Calculated properties

Q: What does DFT (r2SCAN) give for a Ga atom (bonded to 5 O; 3.37 Å from the defect) at interstitial H (charge -1; as a hydroxyl; nearest metals Zn at 2.4 Å, Ga at 2.7 Å, In at 2.8 Å, In at 2.9 Å and Zn at 3.3 Å) in amorphous form of InGaZnO$_4$ (remark: such values missed their lab check; a learned potential made the glass; metals trap two of the electrons, and in HSE06 such forms are almost never as stable as charge +1; includes a lasting rearrangement of the glass)?
A: The NQCC C_Q for Ga-71 is 13.9 MHz and the η$_Q$ is 0.89.